MACE-MPA-0 (machine-learned potential) predicts that orthorhombic Sc₃Ti₃Rh₄In₆ [#38] has an isotropic shear modulus μ (Hill approximation) of 43.91 GPa, an E_Hill of 115.0 GPa, a Poisson's ratio (Hill) of 0.310, a longitudinal acoustic velocity (polycrystalline average) of 4.560 km/s, a transverse sound velocity vt of the polycrystalline aggregate of 2.394 km/s and a ΘD (elastic) of 300.4 K.